r2SCAN+U run on Fe8MnZn3O16 (P-4m2), 300 K finished: lattice contribution to the thermal conductivity = 18 W/m-K, κ_L (isotopically pure) = 18 W/m-K, phonon thermal conductivity κ_ph in grains of size 100 nm = 7.6 W/m-K, lattice contribution to the thermal diffusivity = 6.1 mm²/s, constant-volume volumetric heat capacity ρc_v = 2.98 MJ/(m³ K), anharmonic phonon line width in % of frequency (heat-capacity-weighted average) = 1.9
r²SCAN run on CaScGaS4 (Imma), at 600 K finished: lattice contribution to the thermal conductivity = 3.7 W/m-K, κ_L (isotopically pure) = 3.8 W/m-K, phonon thermal conductivity κ_ph in grains of size 100 nm = 2.7 W/m-K, lattice contribution to the thermal diffusivity = 2.0 mm²/s, constant-volume volumetric heat capacity ρc_v = 1.84 MJ/(m³ K), anharmonic phonon line width in % of frequency (heat-capacity-weighted average) = 3.3
r2SCAN+U run on CoSb2O6 (P-31m), 600 K finished: lattice thermal conductivity (κ_l) along [100] = 6.1 W/m-K, κ_L along b = 6.1 W/m-K, lattice thermal conductivity along the c axis = 4.5 W/m-K
r²SCAN run on CaO (P63/mmc), 600 K finished: lattice thermal conductivity (κ_l) along [100] = 14 W/m-K, κ_L along b = 14 W/m-K, lattice thermal conductivity along the c axis = 29 W/m-K
r²SCAN run on BaCaSe2O8 (R-3), 300 K finished: lattice thermal conductivity (κ_l) along [100] = 1.6 W/m-K, κ_L along b = 1.6 W/m-K, lattice thermal conductivity along the c axis = 1.5 W/m-K
r²SCAN run on CaO2 (C2/c), at 300 K finished: lattice contribution to the thermal conductivity = 11 W/m-K, κ_L (isotopically pure) = 11 W/m-K, phonon thermal conductivity κ_ph in grains of size 100 nm = 8.6 W/m-K, lattice contribution to the thermal diffusivity = 4.3 mm²/s, constant-volume volumetric heat capacity ρc_v = 2.62 MJ/(m³ K), anharmonic phonon line width in % of frequency (heat-capacity-weighted average) = 1.3
r²SCAN run on UBaO4 (Pbcm), 600 K finished: lattice contribution to the thermal conductivity = 1.6 W/m-K, κ_L (isotopically pure) = 1.6 W/m-K, phonon thermal conductivity κ_ph in grains of size 100 nm = 1.4 W/m-K, lattice contribution to the thermal diffusivity = 0.65 mm²/s, constant-volume volumetric heat capacity ρc_v = 2.42 MJ/(m³ K), anharmonic phonon line width in % of frequency (heat-capacity-weighted average) = 5.8
r2SCAN+rVV10 run on CsEuSiS4 (P212121), at 600 K finished: lattice thermal conductivity (κ_l) along [100] = 0.50 W/m-K, κ_L along b = 0.68 W/m-K, lattice thermal conductivity along the c axis = 0.32 W/m-K